Computed values

compound; symmetry; case; theory; remark; result
amorphous mixed oxide of indium, gallium and zinc in the atomic proportions 5:1:6; -; "In atom (neighbours O at 2.12, 2.17, 2.20, 2.21 and 2.27 Å; H at 1.87 Å; nearest metal Zn at 2.92 Å; 1.87 Å from the defect) at interstitial H (charge -1; as H on metal; nearest metals In at 1.9 Å, In at 2.1 Å, Zn at 2.7 Å, Zn at 2.9 Å and In at 3.1 Å)"; LAK ΔSCF on r2SCAN geometries; "not checked against measurements; a learned potential made the glass; usually not the lowest form at this charge; without the cell's charged background, about 0.2 eV higher per unit of positive charge"; In 3d BE shift vs. mean In BE of the defect-free film -0.18 eV
a 6-atom Mg cluster on bare Ge(100), with buckled dimers (p(2×2)); -; unreacted with the surface; GGA-PBEsol; "the same calculation in r2SCAN+rVV10 missed its lab check; an atom lies within the surface; may include a change of the surface itself; a larger cell may hold a lower, longer shape; rests on an intact structure that is metastable against reacting with the surface; the flat form isn't level"; total energy difference, heaped or upright configuration minus flat-lying configuration 0.64 eV
α-aluminum oxide; -; substitutional vanadium impurity at the Al site, charge 0, spin 1, about C3 symmetry, nucleus: Al with 6 O at 1.85 to 1.97 Å, 3.52 Å from the atom with the most spin, mean of 6 alike; PBEsol on HSE06 geometries; the isotropic part lacks core polarization; "isotropic hyperfine parameter a for ²⁷Al 4.89 MHz; axial part b of the aluminum-27 hyperfine interaction (A∥ = A_iso + 2b) 0.65 MHz"
SiO2 on Si(110); -; "Si vacancy (charge -1; spin moment 1 μB; 2.9 Å into the Si from the interface; nearest its centre are Si at 1.8 Å, Si at 2.1 Å and Si at 2.2 Å) in a stack"; PBEsol on HSE06 geometries; "atoms' shifts narrowly missed their lab check; one small model of the interface"; "defect-induced initial-state Si 2p core-level shift for one atom 3.6 Å from the defect center -0.28 eV; mean defect-induced chemical shift of the silicon 2p binding energy (initial state, 2 atoms at 3.7 Å from the defect centre) -0.33 eV; defect-induced ΔEB(Si 2p) (initial state, one atom 3.8 Å from the defect center, lower of 2 distinct values there) -0.42 eV; average initial-state Si 2p BE shift due to the defect for the 3 atoms in the higher-valued of 2 groups 3.8 Å from its center -0.31 eV; defect-induced chemical shift of the silicon 2p binding energy (initial state, one atom, 3rd highest value among 3 environments at 3.9 Å from the defect centre) -0.44 eV; initial-state Si 2p core-level shift (CLS) in binding energy due to the defect for a single atom at 3.9 Å from its centre (2nd highest in value of 3 inequivalent sites there) -0.32 eV"
Si(111) with one chemisorbed chlorine atom on every atop site; -; recoil ejection of Cl from the surface, Cl on top of the slab with 1 Cl-Si bond to the surface, kicked 50° off the outward normal along a random unobstructed azimuth, 1.15 nm² lateral cell, 0 K; r2SCAN+rVV10 on r2SCAN geometries; the same calculation in r2SCAN missed its lab check on differences between elements' cohesive energies; single-point removal energy of neutral Cl with no geometry optimization 4.17 eV
crystalline InP (F-43m) containing 6.25 Ge_In impurities per hundred In sites (1.2×10²¹ cm⁻³); -; ordered neutral dopants, r2SCAN+rVV10 lattice parameters of the pristine host, spin-orbit coupling neglected; HSE06 on r2SCAN geometries; "not checked against measurements; unreliable, as the coarse k-mesh may polarize the carriers falsely; its carriers are neither clearly free nor bound"; spin splitting at the top of the valence band (E_minority − E_majority) 0.020 eV
N diffusion along the coherent interface of Rh(111) with Ru(0001); -; 1:1 surface unit cells, twist angle 0°, in-plane strain in Ru of -0.6% and -0.6%; r²SCAN; "this method missed its lab check; an idealized interface"; "energy of substitutional N relative to the lowest-energy N configuration there 1.19 eV; excess energy of N on an interstitial site over the most favorable N configuration there 0.00 eV"
(Ca, Ti)-codoped w-Al₀.₇₅Sc₀.₂₅N with Ca on 8.33% and Ti on 8.33% of cation sites; -; unstressed, one Al₂₈Sc₁₂Ti₄Ca₄N₄₈ SQS, +P to −P along the lowest unconstrained path located, 48 f.u. switched; HSE06 on r2SCAN+rVV10 geometries; -; calculated energy band gap (at the transition state) 2.91 eV
one Se atom on free-standing monolayer h-BN with a 21.8° tilt boundary of pentagons and heptagons, with B-B bonds; -; the relaxed defect's two sides differ, and one is called the upper; RPBE-D3(0) on r2SCAN+rVV10 geometries; "r2SCAN+rVV10 missed the one such barrier measured; bonds of the sheet break open; the atom probably desorbs more easily than it passes; partly strain, at r2SCAN+rVV10's lattice constant"; "translocation barrier from the upper-side landing site 5.40 eV; below-to-above crossing barrier from the landing site 4.26 eV"
RhAl (rhodium aluminide); Pm3̄m, no. 221; Mg impurity, chemical-potential range limited by precipitation of the pure elements or by vacancies forming spontaneously, without other compounds as competing phases; PBEsol on r2SCAN geometries; "the same calculation in r2SCAN missed its lab check; this route is in doubt"; "activation energy for Rh-vacancy-mediated diffusion at equilibrium under Rh-rich conditions, referenced to the most stable site 9.81 eV; equilibrium Ea for Rh-vacancy-assisted diffusion from the ground-state site, Al-rich 4.01 eV"
zinc-blende aluminum antimonide; -; point defect Feᵢ, +1 charge state with 3 unpaired e⁻; r²SCAN; -; "separation between the iron atom and each of its 3 nearest aluminum atoms 2.71 Å; harmonic iron–aluminum stretch constant for the 3 closest aluminum atoms 1.3 eV/Å²; distance between Fe and its 4th closest Al neighbour 2.77 Å; bond-stretching force constant k between Fe and its 4th closest Al atom 1.4 eV/Å²; separation between the iron atom and each of its 3 nearest antimony atoms 3.03 Å; harmonic iron–antimony stretch constant for the 3 closest antimony atoms 0.5 eV/Å²"
amorphous In-Ga-Zn oxide (In:Ga:Zn = 10:1:1); -; "O atom (bonded to 3 In; 3.84 Å from the defect) at an O vacancy holding one H (charge -1; as H on metal; the missing O was bonded to 3 In; nearest metals In at 1.8 Å, In at 2.2 Å, In at 2.2 Å, In at 2.9 Å and In at 3.6 Å)"; LAK on r2SCAN geometries; "such values missed their lab check; a learned potential made the glass; it may ionize in a larger cell; metals trap two of the electrons, and in HSE06 such forms are almost never as stable as charge +1"; ¹⁷O C_Q 5.21 MHz
In on Hf's site near the interface of amorphous HfO2 on amorphous In3GaZn2O8; -; 1.2 Å into the amorphous HfO2 from interface 2, at a site bonded to 6 O; r²SCAN; "one site in one model; shallow levels aren't counted"; "stable charge state at the a-In₃GaZn₂O₈ VBM 1 e; thermodynamically stable charge state for EF at the a-In₃GaZn₂O₈ CBM -1 e"
cubic gallium phosphide; -; Co interstitial migration, path: the lowest for long-range travel, charge +1; GGA-PBEsol; "a rival form or path lies close; not checked against measurements"; "lowest eigenvalue of the saddle-point elastic dipole tensor relative to the orientation-averaged ground state (positive for lattice expansion) 2.0 eV; middle eigenvalue of ΔP = P_saddle − ⟨P_ground state⟩, with ⟨ ⟩ the average over orientations (positive for lattice expansion) 2.3 eV; highest principal value of the activation elastic dipole tensor (saddle point minus orientation-averaged ground state, positive for expansion) 3.1 eV"
Si/Ti-terminated C54-TiSi₂(131) with one Ti atom at 2.8 Å depth replaced by Ag; -; axis convention a < b < c; RPBE on rescaled rev-vdW-DF2 geometries; the same calculation in rev-vdW-DF2 missed its lab check on pure metals; "reaction energy ΔE for host + Ag(s) → Ag-substituted host + Ti(s) 3.20 eV; segregation energy ΔE_seg referenced to a like site 4.6 Å beneath the surface (negative values favour this site) 0.22 eV"
reaction Hf(CH3O)(MeCp)2(CH3)* + H* → Hf(MeCp)2(CH3)* + CH3OH* on Si-terminated HfSi(210) (axes b < c < a); -; -; r2SCAN+rVV10//rev-vdW-DF2; the same calculation in rev-vdW-DF2 missed its lab check; reaction barrier referenced to the separately adsorbed reactants 1.75 eV
O(2×1)/Mo(110) with threefold-hollow adsorption at θ_O = 0.5; -; "surface Mo atom (bonded to O and 10 Mo, and to N of the adsorbate; 1.0 Å below the adsorbate-free surface's top heavy atom) beside reacted Hf(NEt2)4 (split into C12H30HfN3 (on O) and C4H10N (on Mo)), adsorbate coverage of 0.55 per nm²"; PBEsol ΔSCF on r2SCAN+rVV10 geometries; "its lab check passed, but had no case like this; other products may be lower"; "Mo 3d5/2 binding energy (referenced to the Fermi level, calibrated to one measured line) 228.10 eV; Mo 3d5/2 relative binding energy (substrate line set to zero) 0.21 eV"
h-boron nitride; P6₃/mmc, no. 194; (B(N)–C(N)) defect complex, at the measured lattice, charge 0, spin 1/2, about C1 symmetry, nucleus: B with 2 N at 1.45 to 1.48 Å and 1 C at 1.61 Å, 3.36 Å from the atom with the most spin; r2SCAN on HSE06 geometries; -; "nuclear quadrupole coupling constant of ¹¹B 3.51 MHz; N↑ − N↓ in the atom's Voronoi cell 0.042 electrons"
transition state of the gas-phase ligand exchange PtH(CH3)2Cp + BH3 → PtH2(CH3)Cp + BH2CH3; -; on the singlet potential energy surface; ωB97X-D3(BJ); -; "B-C distance (forming bond) 2.22 Å; MBO(B···C) for the bond being formed 0.28"
P vacancy near the interface between Al₂O₃ and In-terminated InP(001); -; at 2.0 Å into InP off interface 1, the cation-terminated InP (001) upper face bordering Al₂O₃, with bonds to 4 In; HSE; "one site in one model; a charge may be bound only by the small cell"; "net spin magnetic moment in charge state 0 1 μ_B; minimum In–In distance across the vacancy (q = 0) 2.86 Å; maximum Hirshfeld spin moment on a single atom (In), charge state 0 0.33 μ_B"
third transition state in the aqueous cleavage of the Si-Si bond of SiF3-SiH2SiH3 (a cluster model of silicon) by F⁻; -; "3 further explicit waters, etchant at 1 mol/L, associative path; at this point: Si-Si breaks"; ωB97M-V/SMD//B3LYP-D4; -; "WBI of the Si–Si bond to the leaving group 0.12; IAO charge on the central Si atom 2.03 e; IAO-derived partial atomic charge on the Si being displaced -0.35 e"
B on Si's site with added H near the interface of Si4O5N2 on Si(001); -; 1.1 Å into the Si from interface 1; HSE; "one site in one model; one charge is only metastable; includes a wider rearrangement of the stack; this method missed its lab check"; "ε(+2/+1) − E_VBM, Si 1.74 eV; ε(+1/0) − E_VBM, Si -2.25 eV"
bare Co(0001); -; "surface Co atom (bonded to 9 Co, and to Si of the adsorbate; level with the adsorbate-free surface's top heavy atom) beside the adsorbed product of the step SiCl4 → SiCl3* + Cl*, coverage 1.19 per nm²"; RPBE ΔSCF on r2SCAN+rVV10 geometries; "its lab check passed, but had no case like this; the product may have lower forms; about the mean of a spin-split line"; Co 2p3/2 relative binding energy (substrate line set to zero) 0.04 eV
monoclinic hafnia; -; (Sn(Hf)–W(Hf)) defect complex, most favourable atomic arrangement for each defect charge; HSE; "the supercell may bias an open shell's anisotropy; its two charges lie on unlike sites or axes; not checked against measurements"; "CTL (+2/+1) referenced to the valence band edge, cell volume changed hydrostatically by -1.5% 2.932 eV; CTL (+2/+1) referenced to the valence band edge, cell volume changed hydrostatically by +1.5% 2.959 eV; CTL (+2/+1) referenced to the valence band edge, -2% in-plane biaxial strain on (001) 3.066 eV; CTL (+2/+1) referenced to the valence band edge, +2% in-plane biaxial strain on (001) 2.901 eV; CTL (+2/+1) referenced to the valence band edge at -1% strain, uniaxial loading along [100] 2.980 eV; CTL (+2/+1) referenced to the valence band edge at +1% strain, uniaxial loading along [100] 2.890 eV"
In/Sb co-substituted anatase TiO₂ with 1 In and 1 Sb on the Ti sublattice per 16 f.u.; -; relaxed to zero stress, lowest-energy configuration sampled, SG P1; r2SCAN+rVV10; not checked against measurements; "avg. bond distance for Ti 1.948 Å; minimum bond length around Ti 1.833 Å; effective CN of Ti atoms 5.9; maximum Ti displacement from the ideal position 0.11 Å; avg. bond distance for Sb 1.964 Å; minimum bond length around Sb 1.950 Å"
antiferroelectric PZO; -; point defect Ge(Zr); r2SCAN with HSE06 band edges; "the carriers may be the host's own; a charge may not be stable; a further charge may be stable"; highest thermodynamically stable charge state 4 e
rock-salt magnesium oxide; -; (Li(Mg)–Na(Mg)) defect complex, charge -1, spin 1/2, about Cs symmetry, nucleus: Mg with 6 O at 2.03 to 2.12 Å, 2.11 Å from the atom with the most spin; DD-PBE0 on HSE06 geometries; "HSE06, which gave the structure, may spread the hole too far; the isotropic part lacks core polarization"; "isotropic hyperfine constant a(²⁵Mg) 4.73 MHz; anisotropic ²⁵Mg hyperfine coupling constant b (A∥ = a + 2b) -0.74 MHz"
amorphous mixed oxide of indium, gallium and zinc in the atomic proportions 2:3:1; -; "In atom (bonded to 7 O; to 6 O without the defect; 4.00 Å from the defect) at interstitial H (charge -1; as H on metal; nearest metals Ga at 1.9 Å, In at 1.9 Å, Ga at 3.0 Å, Ga at 3.2 Å and Ga at 3.3 Å)"; r²SCAN; "such values missed their lab check, which had only other elements; a learned potential made the glass; usually not the lowest form at this charge"; "QCC C_Q for In-115 -147 MHz; ηQ 0.89"
the reaction SiHCl3* → SiHCl2* + Cl* on Si-terminated Mo3Si(110) precovered with 8.9 Cl per nm²; -; 1.35 nm² cell; optB88-vdW//rev-vdW-DF2; "the same calculation in rev-vdW-DF2 missed its lab check on clean surfaces' barriers; the saddle has no imaginary mode on a rigid slab; the surface itself rearranges; the layer rearranges into a higher form than its reference, and a lower one may exist; DFT didn't follow the whole path; the saddle is mainly another motion than the bond's breaking; it binds differently on the clean surface; the clean surface's value is doubtful"; ΔETS relative to the clean surface (gas-phase reference for both) 3.57 eV
wurtzite zinc oxide; -; point defect Rh(Zn), neutral defect with 3 unpaired electrons, concentration 1 × 10²⁰ cm⁻³; PBEsol (partly with r2SCAN force constants) + T-matrix and Boltzmann transport; "the same calculation in r2SCAN missed its lab check; leaves out scattering by the defect's spin or reorientation; the longest shear waves are probably too slow"; "mean phonon-defect scattering rate at 0.5 THz (force-constant perturbation only) 0.13 ns⁻¹; mean phonon-defect scattering rate at 1 THz (force-constant perturbation only) 3.6 ns⁻¹"
SiO₂/Si₀.₇₅Ge₀.₂₅(001) strained to Si; -; "O atom (bonded to 2 Si at 1.62 to 1.63 Å with an angle of 147°; 2.3 Å from the defect's centre; 4.5 Å into the amorphous SiO2 from the interface) at an O vacancy (charge 0; 5.6 Å into the amorphous SiO2 from the interface) in a stack"; PBEsol ΔSCF on HSE06 geometries; "atoms' shifts narrowly missed their lab check; one small model of the interface; the alloy is an ordered stand-in"; "O 1s binding energy shift relative to the average inside the defect-free amorphous SiO₂ -0.32 eV; ΔE_init(O 1s) relative to the mean binding energy inside defect-free a-SiO₂ 0.04 eV; total minus initial-state O 1s BE shift, both measured from the mean line inside the amorphous SiO₂ with the defect absent -0.36 eV"
InAlP2 (P-4m2) with Si on 1.56% of the P sites (3.4×10²⁰ cm⁻³); -; ordered alloy, periodic array of neutral dopants, at the undoped r2SCAN lattice, no spin-orbit coupling; LAK on r2SCAN geometries; not checked against measurements; "Si-projected weight of the conduction-band edge 0.3 %; conduction-band-edge spin splitting ΔEc (minority − majority) 0.006 eV"